Computed values

We ran PBE on the (110) surface of NbRu2Ti (Fm-3m) (8.7 Å film) (remark: doubtful: it includes the strain energy of another functional's geometry) and found that its surface energy γ is 2.06 J m⁻².
When GaAlNP(11-20) surface (P3m1, #156) (3.5 Å film) is calculated with PET-OMat-S (machine-learned potential), the surface energy γ is 0.29 J m⁻².
When HfZrN2(110) surface (P4/mmm, #123) (11.3 Å film) is calculated with PW91 (remark: doubtful: it includes the strain energy of another functional's geometry), the surface energy γ is 1.36 J m⁻².
When SnSeS(110) surface (Imma, #74) (10.6 Å film) is calculated with PBEsol, the surface energy γ is 0.34 J m⁻².
Experiment gives TiO2 (rutile, P42/mnm) a mean surface energy of 2.2 J/m² (calorimetry). When the (110) surface of rutile TiO2 (P42/mnm) (13.0 Å film) is calculated with r2SCAN+rVV10 (remark: doubtful: it includes the strain energy of another functional's geometry), the surface energy γ is 0.88 J m⁻².
In the lab, Cd (phase not stated) shows a mean surface energy of 0.67 J/m² (573 K). When the (111) surface of Cd (Fm-3m) (12.6 Å film) is calculated with PBEsol (remark: doubtful), the surface energy γ is 0.46 J m⁻².
We ran LDA on Cu3Au-type MnNi3(111) surface (8.1 Å film) (remark: doubtful: it includes the strain energy of another functional's geometry) and found that its surface energy γ is 2.66 J m⁻².
When the (110) surface of AuAlGa (F-43m) (6.4 Å film) is calculated with PBEsol+D3(BJ) (remark: doubtful: it includes the strain energy of another functional's geometry), the surface energy γ is 1.56 J m⁻².
We ran LAK on nickel(II) tungstate(001) surface (P2/c, #13) (9.9 Å film) (remark: doubtful: it includes the strain energy of another functional's geometry) and found that its surface energy γ is 1.29 J m⁻².
When a (001)-oriented surface of galena (lead sulphide) (Fm-3m, #225) (5.9 Å film) is calculated with PET-MAD-S 1.6 (machine-learned potential), the surface energy γ is 0.13 J m⁻².
We ran PBE on the (100) surface of TiIrSi2 (Pmn21) (5.9 Å film) and found that its surface energy γ is 1.38 J m⁻².
We ran PBEsol on the (001) surface of ZrOS (P213) (5.7 Å film) and found that its surface energy γ is 1.29 J m⁻².
In experiments on Al2O3 (phase not stated), the mean surface energy is 0.905 J/m² (face). When theta-aluminium oxide(001) surface (10.9 Å film) is calculated with LDA (remark: doubtful: it includes the strain energy of another functional's geometry), the surface energy γ is 1.87 J m⁻².
We ran PBE on η-AuSn4(001) surface (Ccce, #68) (13.3 Å film) and found that its surface energy γ is 0.44 J m⁻².
When CoPd(11-20) surface (R-3m, #166) (6.7 Å film) is calculated with LDA (remark: doubtful: it includes the strain energy of another functional's geometry), the surface energy γ is 2.46 J m⁻².
We ran PBE on Pb5SSe2Te2(010) surface (R3m, #160) (8.8 Å film) (remark: doubtful: it includes the strain energy of another functional's geometry) and found that its surface energy γ is 0.24 J m⁻².